Calculated properties

Ti₃Cu gate electrode on a-HfSiO₄
functional: r2SCAN
remark: a learned potential made the glass; this method failed a lab check: effective work function on HfO₂
effective work function: 3.92 eV

P63/mmc Ti3SiC2(0001) on Imma MgB7(001)
functional: r²SCAN+rVV10
remark: this method failed a lab check: work of separation
ideal work of separation (W_sep): 3.87 J/m2

P21 Te2O5(001) on P-4m2 AlInAs2(100) [zincblende (110)]
functional: r²SCAN+rVV10
ideal work of separation (W_sep): 1.18 J/m2
closest atomic contact across the interface: 1.74 Å

SbTi₂Zr in P4₂/mmc, tetragonal
functional: r2SCAN
volume per atom: 19.4 Å^3/atom

Im-3m Ta(110) on Fd-3m ZrMo2(111), fit 2
functional: r²SCAN+rVV10
ideal work of separation (W_sep): 5.75 J/m2
closest atomic contact across the interface: 2.57 Å
junction contact potential: 0.261 eV

Pnnm NiSb₂(110)/I4₁/a BaWO₄(001) junction
functional: r²SCAN+rVV10
closest atomic contact across the interface: 2.10 Å
interface dipole (ID): 0.724 eV

P6/mmm NdGa₂(0001)/P2₁ HfZrO₄(001) [ferroelectric hafnia (100)] junction
functional: r²SCAN+rVV10
closest atomic contact across the interface: 2.23 Å
interface dipole (ID): -0.359 eV

Ia-3 Lu₂O₃(110) covered by Immm RbO(001)
functional: r²SCAN+rVV10 with HSE06 band edges
valence band offset Ev(RbO) − Ev(Lu₂O₃): 1.25 eV
conduction band offset Ec(RbO) − Ec(Lu₂O₃): -0.968 eV

Cr on ZnSe(001)
functional: r2SCAN
energy per unit interface area: 1.85 J/m2

R-3c Ti2O3(0001) on P63mc CdSe(0001)A
functional: r²SCAN+rVV10
remark: this method failed a lab check: work of separation
ideal work of separation (W_sep): 1.12 J/m2

Fddd TiSi₂(010)/Cmc2₁ Si₂N₂O(010) junction
functional: r²SCAN+rVV10
closest atomic contact across the interface: 1.81 Å
interface dipole (ID): -0.607 eV

P4₂/mbc PdSe(001)/F-43m ZnTe(100) junction
functional: r²SCAN+rVV10
ideal work of separation (W_sep): 0.729 J/m2
closest atomic contact across the interface: 2.47 Å
interface dipole (ID): 0.630 eV

GaAs/Al₀.₅₆₂₅Ga₀.₄₃₇₅As₀.₆₈₇₅Sb₀.₃₁₂₅ heterostructure (substrate: GaAs(001))
functional: HSE06 with spin–orbit coupling
conduction band offset Ec(Al₀.₅₆₂₅Ga₀.₄₃₇₅As₀.₆₈₇₅Sb₀.₃₁₂₅) − Ec(GaAs): 0.268 eV
valence band offset Ev(GaAs) − Ev(Al₀.₅₆₂₅Ga₀.₄₃₇₅As₀.₆₈₇₅Sb₀.₃₁₂₅): -0.221 eV
theoretical band gap of GaAs: 1.30 eV
theoretical band gap of Al₀.₅₆₂₅Ga₀.₄₃₇₅As₀.₆₈₇₅Sb₀.₃₁₂₅: 1.35 eV

GaAs0.1875P0.8125/Al0.375Ga0.625As0.125P0.875 on GaAs(001)
functional: HSE06 with spin–orbit coupling
conduction band offset Ec(Al₀.₃₇₅Ga₀.₆₂₅As₀.₁₂₅P₀.₈₇₅) − Ec(GaAs₀.₁₈₇₅P₀.₈₁₂₅): -0.109 eV
valence band offset Ev(GaAs₀.₁₈₇₅P₀.₈₁₂₅) − Ev(Al₀.₃₇₅Ga₀.₆₂₅As₀.₁₂₅P₀.₈₇₅): 0.234 eV
theoretical band gap of GaAs₀.₁₈₇₅P₀.₈₁₂₅: 1.63 eV
theoretical band gap of Al₀.₃₇₅Ga₀.₆₂₅As₀.₁₂₅P₀.₈₇₅: 1.76 eV

P21/c SrNb2O6(101) on P63/m Si3N4(11-20)
functional: r²SCAN+rVV10 with HSE06 band edges
valence band offset Ev(SrNb₂O₆) − Ev(Si₃N₄): 1.21 eV
conduction band offset Ec(SrNb₂O₆) − Ec(Si₃N₄): -0.0723 eV

V(110) on top of TiC(001) (rock salt structure)
functional: r²SCAN+rVV10
separation work: 4.43 J/m2
metal–substrate work of adhesion Wa (not exceeding 2σ_metal): 4.43 J/m2
contact angle: 59.0 °
vertical distance across the interface: 1.75 Å

R-3c Al₂O₃(0001) covered by P-3m1 SnS₂(0001)
functional: r²SCAN+rVV10 with HSE06 band edges
valence band offset Ev(SnS₂) − Ev(Al₂O₃): -0.366 eV
conduction band offset Ec(SnS₂) − Ec(Al₂O₃): -6.28 eV

IrPt₂ in Cmcm, orthorhombic
functional: r2SCAN
shear modulus μ: 111 GPa
Young's modulus of elasticity: 297 GPa

Pm-3m NiAl(110) on Pm-3m NbO(100)
functional: r²SCAN+rVV10
ideal work of separation (W_sep): 3.36 J/m2
closest atomic contact across the interface: 2.44 Å
junction contact potential: 1.49 eV

CaFe2O4-type monocalcium gallate
functional: HSE06
theoretical energy gap: 5.08 eV

P6/mmm MgB₂(0001) deposited on P6₃/mmc CuScO₂(11-22)
functional: r²SCAN+rVV10 with HSE06 band edges
remark: this method failed a lab check: a barrier's change between two metals on one substrate
electron barrier height: 2.44 eV
hole barrier height: 1.21 eV

Pnma GaO₂H(100)/I4/mmm K₂HgO₂(101) junction
functional: r²SCAN+rVV10
ideal work of separation (W_sep): 0.673 J/m2
closest atomic contact across the interface: 1.02 Å
interface dipole (ID): 3.06 eV

P6₃/mmc Cd(0001)/Fm-3m Li₂O(111) junction
functional: r²SCAN+rVV10
closest atomic contact across the interface: 2.44 Å
interface dipole (ID): 1.25 eV

P63/mmc MoTe2(0001) on P212121 BaGeO3(001)
functional: r²SCAN+rVV10
ideal work of separation (W_sep): 0.318 J/m2
closest atomic contact across the interface: 3.19 Å
interface dipole (ID): 0.359 eV

P63/mmc Nb2AlC(0001) on Fm-3m MgO(100)
functional: r²SCAN+rVV10
remark: this method failed a lab check: work of separation
ideal work of separation (W_sep): 0.928 J/m2

Pnma NiSi(011) deposited on R-3m YOF(0001)
functional: r²SCAN+rVV10 with HSE06 band edges
remark: this method failed a lab check: a barrier's change between two metals on one substrate
electron barrier height: 1.97 eV
hole barrier height: 4.69 eV

I4₁/amd Sn(101)/I4/mmm ZrH₂(101) junction
functional: r²SCAN+rVV10
ideal work of separation (W_sep): 1.75 J/m2
closest atomic contact across the interface: 2.77 Å
junction contact potential: 0.261 eV

GaGeO₃ in P2₁/c, monoclinic
functional: r2SCAN
D_calc: 5.35 g/cm3
formation energy with respect to competing phases: 132 meV per atom
cohesive energy (E_coh): 4.78 eV per atom

Fm-3m NaI(110) covered by Fm-3m Mg₂Si(110), fit 2
functional: r²SCAN+rVV10 with HSE06 band edges
valence band offset Ev(Mg₂Si) − Ev(NaI): 2.83 eV
conduction band offset Ec(Mg₂Si) − Ec(NaI): -1.10 eV

Fm-3m ThN(100) on P6/mmm TaB2(0001)
functional: r²SCAN+rVV10
ideal work of separation (W_sep): 3.40 J/m2
closest atomic contact across the interface: 2.74 Å
junction contact potential: -3.96 eV

P4/nmm CaHBr(001)/Fd-3m Ge(100) junction
functional: r²SCAN+rVV10
ideal work of separation (W_sep): 0.326 J/m2
closest atomic contact across the interface: 3.56 Å
interface dipole (ID): 0.541 eV

Cmc21 BaZnF4(010) on Pm-3m BaSnO3(110)
functional: r²SCAN+rVV10
ideal work of separation (W_sep): 0.952 J/m2
closest atomic contact across the interface: 2.55 Å
interface dipole (ID): -0.755 eV